According to r²SCAN, tetragonal Sr₂Au₄GaSi₃ (P-4m2, no. 115) has a 3p-projected electron count per Si site in the occupied bands of 3.3 and a silicon 3p band centre (filled states only, Fermi level at zero) of -3.35 eV.

According to r²SCAN+rVV10, monoclinic Rb₂PbSn₂S₄ (C2/m, no. 12) has a 4p-projected electron count per Rb site in the occupied bands of 6.0, an occupied Rb 4p band centre relative to the VBM of -11.83 eV, a 6s-projected electron count per Pb site in the occupied bands of 2.0, an occupied Pb 6s band centre relative to the VBM of -7.47 eV, a 6p-projected electron count per Pb site in the occupied bands of 1.5 and a 5s-projected electron count per Sn site in the occupied bands of 1.6.

At the r²SCAN level, tetragonal La₂MgNi₄Ga₃ (P-4m2, no. 115) shows a 4s-projected electron count per Ga site in the occupied bands of 1.3, a gallium 4s band centre (filled states only, Fermi level at zero) of -6.68 eV, a 4p-projected electron count per Ga site in the occupied bands of 2.5 and a gallium 4p band centre (filled states only, Fermi level at zero) of -2.61 eV.

At the r²SCAN+rVV10 level, rhombohedral BiCuIn₄Se₈ (R3m, no. 160) shows a 6s-projected electron count per Bi site in the occupied bands of 2.0, a bismuth 6s band centre (filled states only, Fermi level at zero) of -9.99 eV, a 6p-projected electron count per Bi site in the occupied bands of 2.3, a 3d-projected electron count per Cu site in the occupied bands of 9.8, a copper 3d band centre (filled states only, Fermi level at zero) of -1.46 eV and a 5s-projected electron count per In site in the occupied bands of 1.0.

According to r²SCAN, orthorhombic BaCu₂HfS₄ (I222, no. 23) has a 5p-projected electron count per Ba site in the occupied bands of 6.0, an occupied Ba 5p band centre relative to the VBM of -13.32 eV, a 3d-projected electron count per Cu site in the occupied bands of 9.7, an occupied Cu 3d band centre relative to the VBM of -2.14 eV, a 5d-projected electron count per Hf site in the occupied bands of 2.7 and a 3p-projected electron count per S site in the occupied bands of 4.9.

According to r²SCAN, Zr6SnSb2 (P-62m) has a 5s-projected electron count per Sb site in the occupied bands of 1.5, an antimony 5s band centre (filled states only, Fermi level at zero) of -10.46 eV, a 5p-projected electron count per Sb site in the occupied bands of 3.7 and an antimony 5p band centre (filled states only, Fermi level at zero) of -3.84 eV.

At the r²SCAN+rVV10 level, Ba3BiI3 (Pm-3m) shows a 5p-projected electron count per Ba site in the occupied bands of 6.0, an occupied Ba 5p band centre relative to the VBM of -14.00 eV, a 6s-projected electron count per Bi site in the occupied bands of 1.8, an occupied Bi 6s band centre relative to the VBM of -9.40 eV, a 6p-projected electron count per Bi site in the occupied bands of 5.0 and an occupied Bi 6p band centre relative to the VBM of -0.89 eV.

According to r²SCAN, monoclinic Sr₂CaLaO₄ (P2/m, no. 10) has a 5d-projected electron count per La site in the occupied bands of 1.7, a lanthanum 5d band centre (filled states only, Fermi level at zero) of -4.18 eV, a 4f-projected electron count per La site in the occupied bands of 0.2, a lanthanum 4f band centre (filled states only, Fermi level at zero) of -4.75 eV, a 2p-projected electron count per O site in the occupied bands of 5.2 and an oxygen 2p band centre (filled states only, Fermi level at zero) of -5.22 eV.

At the r²SCAN level, monoclinic YBi₃Ti₃O₁₂ (Pc, no. 7) shows a 4d-projected electron count per Y site in the occupied bands of 1.1, an occupied Y 4d band centre relative to the VBM of -2.89 eV, a 6s-projected electron count per Bi site in the occupied bands of 1.8, an occupied Bi 6s band centre relative to the VBM of -7.98 eV, a 6p-projected electron count per Bi site in the occupied bands of 1.3 and an occupied Bi 6p band centre relative to the VBM of -3.48 eV.

At the r²SCAN level, tetragonal DyCu₄Al₈ (I4/mmm, no. 139) shows a 5d-projected electron count per Dy site in the occupied bands of 2.6, a dysprosium 5d band centre (filled states only, Fermi level at zero) of -2.86 eV, a 3d-projected electron count per Cu site in the occupied bands of 9.7, a copper 3d band centre (filled states only, Fermi level at zero) of -4.42 eV, a 3p-projected electron count per Al site in the occupied bands of 2.3 and an aluminum 3p band centre (filled states only, Fermi level at zero) of -4.46 eV.

At the r²SCAN level, tetragonal Sr₂La₄Sn₃O₂ (I4/mmm, no. 139) shows a 5p-projected electron count per Sn site in the occupied bands of 3.4, a tin 5p band centre (filled states only, Fermi level at zero) of -1.15 eV, a 2p-projected electron count per O site in the occupied bands of 4.8 and an oxygen 2p band centre (filled states only, Fermi level at zero) of -4.40 eV.

At the r²SCAN level, hexagonal SrRh (P6₃/mmc, no. 194) shows a 4d-projected electron count per Rh site in the occupied bands of 8.7 and a rhodium 4d band centre (filled states only, Fermi level at zero) of -2.12 eV.